Calculated properties

| formula | space group | theory | density [g/cm³] | energy above competing phases [meV/atom] | cohesive energy [eV/atom] |
|---|---|---|---|---|---|
| HgGa4As4S | Cm, no. 8 | r²SCAN+rVV10 | 5.85 | 16 | 3.22 |